DFT results

chalcopyrite AGS | DFT (PBE) | hole effective mass (harmonic mean over directions) 0.363 m₀
zinc-blende boron nitride, under biaxial strain of +1% in the (111) plane | non-SCC DFTB (tight binding) | hole effective mass (harmonic mean over directions) 0.641 m₀ | strain energy per atom 2.774 meV atom⁻¹ | half-trace of the in-plane stress tensor (compression negative) 6.816 GPa
C2SiTi (P3m1), ε_[11-20] = +2.25%, uniaxial | DFT (PBEsol) | hole effective mass (harmonic mean over directions) 0.331 m₀ | Hill shear modulus 76.92 GPa | modulus of elasticity (Hill average) 200.3 GPa | strain energy per atom 4.080 meV atom⁻¹ | axial stress under uniaxial loading (tensile positive) 5.018 GPa
gallium aluminum nitride (Ga2AlN3) (P3m1) | DFT (PBEsol) | hole effective mass (harmonic mean over directions) 0.457 m₀ | Hill shear modulus 109.2 GPa | modulus of elasticity (Hill average) 275.7 GPa | elastic stiffness constant C11 374.3 GPa | elastic stiffness constant C12 119.6 GPa